First-principles data

PET-MAD-S 1.6+D3(BJ) (machine-learned potential) run on Ba₂TiSnO₆ (P4mm, no. 99), +3% uniaxial deformation along [110] finished: volume per atom = 14 Å³ per atom